Formula	Symmetry	Case	Functional	Calculated energy gap [eV]	experiment
AgZn2I5	P1	-	r2SCAN+D3(BJ)-ATM	2.81	-
rutile GeO2	P42/mnm	+1.6% uniaxial strain along [001], other dimensions held	r²SCAN	2.10	unstrained GeO2 (rutile, P42/mnm): band gap = 4.68 eV